Computed values

[r2SCAN+rVV10] NMe3 adsorbed on amorphous SiO2 with 4.1 Si-CH3 per nm², non-dissociative adsorption, θ = 0.69 nm⁻² (remark: not checked against measurements; one small patch, and a learned potential made the glass): adsorbate binding energy E_b (more negative = stronger binding) = -0.52 eV
[ωB97M-V//r2SCAN+rVV10] Al(NMe2)3 adsorbed on Si(100)-(2×1), with one OH and one H on each dimer, and every OH on the same side of the row, non-dissociative adsorption, θ = 0.85 nm⁻² (remark: not checked against measurements; counts from the monomer, though the vapour can be largely dimers; at best metastable, as a reacted form is lower in r2SCAN+rVV10): adsorbate binding energy E_b (more negative = stronger binding) = -1.52 eV